DFT results

HSE06 gives La3In2Ga (P-3m1) (under biaxial strain of +0.8% in the (11-20) plane) a calculated electronic band gap of 0.00 eV. HSE12s gives Rb5CuAs2 (R-3m) a calculated electronic band gap of 1.08 eV.